At the r2SCAN-D4//ωB97X-D3(BJ) level, the gas-phase ion-pair formation e⁻ + Mo(allyl) → Mo⁺ + allyl⁻ + e⁻ (remark: not checked against measurements) shows a thermodynamic threshold (T = 0 K) of 8.72 eV.